Computed values

According to PBEsol, cubic perovskite samarium nickelate has a formation energy of -2.04 eV per atom.

According to r2SCAN, orthorhombic CuFeSi [Cmcm] has a formation energy of -0.03 eV per atom.